| Crystal | Symmetry | System | measured | Functional | Remark | Calculated bandgap energy [eV] |
|---|---|---|---|---|---|---|
| BaZrAg2Pb2 | P-62m | at 2 GPa | - | DFT (PBE) | - | 0.00 |
| K2TaNbO6 | Pm | [001] axis strained by +4.5%, remaining dimensions unchanged | unstrained KTa0.5Nb0.5O3 (alloy): band gap 3.6 eV | DFT (PBE) | - | 1.81 |
| CdTeMoO6 | P-421m | - | band gap 3.59 eV (tetragonal) | PBE+D3(BJ) | - | 3.09 |
| TaVS5 | Pmm2 | - | - | DFT (r2SCAN) | - | 0.00 |
| B2AlSb3 | Imm2 | - | - | HSE06@PBE | - | 0.78 |
| CuZnSe2 | Pmc21 | in the CuZnS2 lattice | - | rSCAN | - | 0.00 |
| Cs2TaNbO6 | Pmm2 | - | - | DFT (LDA) | - | 1.85 |
| MnFe2Ni9 | Cmmm | +3% (100) biaxial strain, out-of-plane dimension fixed | - | LAK | - | 0.00 |
| HfSnSSe3 | P3m1 | - | - | DFT (PBE) | - | 0.24 |
| AlB2P2As | Imm2 | -3% axial strain in the [010] direction | - | DFT (PBEsol) | - | 0.18 |
| Sn2STe | Cm | -2% axial strain in the [100] direction | - | hybrid DFT (HSE06) | - | 0.00 |
| cubic LaCrO3 | - | - | LaCrO3 (orthorhombic, Pnma): optical gap 3.4 eV (optical measurement) | WC | not the ground state; doubtful: the gap is so narrow that the bands may be crossed or inverted | 0.10 |